Simulation summary

Within optB88-vdW//rev-vdW-DF2, the reaction cyclo[CH2CH2CHCHCH]* → CpH* + H* on Co/Si-terminated CoSi(100) (remark: not checked against measurements) is found to have a reaction energy relative to isolated adsorbed species, without coadsorbate interactions of 0.47 eV. Within r2SCAN meta-GGA, the hcp Ru(0001) / I4/mmm Al4Ca(100) junction (sequence from the lowest layer up, 29:4 near-coincidence of surface cells, strains within 2.2%, 9° rotation between one crystal's close-packed rows and the next's) (remark: this method missed its lab check; an idealized interface) is found to have a work of adhesion between lower ruthenium and upper Al4Ca of 3.40 J m-2.